formula	space group	system	measured	theory	remark	result
monoclinic Sr5N3	C2/m	-	-	r2SCAN+rVV10	-	energy above the lowest-energy combination of other phases 51 meV/atom; DOS at the Fermi level 0.24 per eV per atom
tetragonal Al2GaTi(101) slab	I4/mmm	-	-	r2SCAN	-	γ_surf 1.74 J m⁻²
RhPdCu2ZnAl3	R3m	-	-	HSEsol	-	calculated density 7.67 g/cc; energy above the lowest-energy combination of other phases 56 meV/atom
triclinic SnAl7Mn3TlTe16	P1	-	-	HSE06	-	maximum on-site magnetic moment 4.53 μB; magnetic polarization J 0.16 T
orthorhombic ordered Cs0.5Rb0.5SnP(001) slab	Pmc2_1	-	-	r2SCAN	-	γ_surf 0.26 J m⁻²
monoclinic SnHf4Sc4C6	P2/m	-	-	PBEsol	-	E_form -0.81 eV/atom
orthorhombic GdBaO2F	Imma	-	-	PBEsol ΔSCF	-	Stokes shift of Ce(III) luminescence 1.09 eV
tetragonal ditantalum silicide(321) slab	I4/mcm	-	-	r2SCAN	-	γ_surf 2.91 J m⁻²
cubic Cu4PtLa(110) slab	F-43m	-	-	r2SCAN	-	E_vac − E_F 3.40 eV
tetragonal Cd14PbTe16(110) slab	P-42m	-	-	r2SCAN+rVV10	-	γ_surf 0.39 J m⁻²
hexagonal NbTa2C3	P6_3/mmc	-	-	HSE06	-	computed bandgap energy 0.00 eV
α-selenious anhydride	-	-	density = 4.161 g/cm³ (downeyite, X-ray)	r2SCAN	-	calculated density 4.05 g/cc; energy above the lowest-energy combination of other phases -206 meV/atom; energy of cohesion 3.44 eV/atom
hexagonal Sn3Au2PtNa3	P-62m	-	-	r2SCAN	-	cell volume per atom 22.0 Å^3/atom
cubic Ag3Ge5P6	I-43m	-	-	r2SCAN+rVV10	-	E_form -0.05 eV/atom
orthorhombic Cu2BaO4	Fmmm	-	-	r2SCAN+U	-	calculated density 4.98 g/cc; energy above the lowest-energy combination of other phases 5 meV/atom
cubic Co4ZrMg(210) slab	F-43m	-	-	r2SCAN	-	γ_surf 2.22 J m⁻²
MoO3	Pnma	-	formation enthalpy = -745 kJ/mol (orthorhombic, 298 K)	HSE06	-	E_form -1.85 eV/atom
trigonal Zr6RbCl7	P3	-	-	r2SCAN+rVV10	-	cell volume per atom 25.9 Å^3/atom
LiBa23Sr6O30	P1	-	-	PBE0	the magnetic order is undecided	total magnetic moment per atom 0.02 μB/atom
Ba2Sr3O(O2)4	C2	-	-	r2SCAN	-	calculated density 5.15 g/cc; energy above the lowest-energy combination of other phases 31 meV/atom; energy of cohesion 4.69 eV/atom
LiZnGe3N5	P21	C on N's site	-	r2SCAN, against HSE06's band edges	-	dopant acceptor ionization energy E_A − E_V 1.03 eV; distance of the deepest charge transition level from the closer band edge 1.03 eV
monoclinic uranyl sulphate	C2/m	-	-	r2SCAN+rVV10	-	energy per unit area required to peel a layer from the bulk 11.9 meV/Å^2
KCuHfSe3	P21/m	-	-	r2SCAN	-	E_form -1.30 eV/atom
tetragonal germanium disulphide	I-42d	substitutional phosphorus impurity at the sulfur site (P_S)	-	r2SCAN+rVV10, against HSE06's band edges	-	position of the defect's donor level below E_CBM 2.91 eV; acceptor energy level E_A measured from the top of the valence band 1.85 eV; distance of the deepest charge transition level from the closer band edge 1.72 eV; acceptor-related photoluminescence band maximum ħω_max 1.53 eV; classical carrier capture barrier ΔE_b 1.77 eV
NiSO4	Cmcm	(011) surface, slab: large	-	the study of adsorption in HSE06 (starting from r2SCAN's structures)	-	adsorption energy E_ads of CO calculated with the HSE06 hybrid functional -0.61 eV
Cs2Sb2As4Te	P-1	-	-	r2SCAN+rVV10	-	computed min. direct gap 1.42 eV
tetragonal ScLu4Gd3H8O8	P-4	-	-	r2SCAN	-	shear modulus 78 GPa; Young's modulus E 196 GPa
orthorhombic Ir2NiCoMg2	Cmcm	-	-	r2SCAN	-	cell volume per atom 14.6 Å^3/atom
Si4B2O11	P-1	-	-	r2SCAN+rVV10	-	total magnetic moment per atom 0.00 μB/atom
Al5O3N3	Pmm2	-	-	a fit to the RPA's screening (on r2SCAN's bands)	-	inverse range of the dielectric screening 1.36 Å⁻¹
monoclinic GdEuCe3Rb7S12	P2	-	-	r2SCAN+rVV10	-	E_form -1.93 eV/atom
SrPr2Sc2O7	Cmc21	-	-	HSE06	4f levels left out	computed min. direct gap 5.56 eV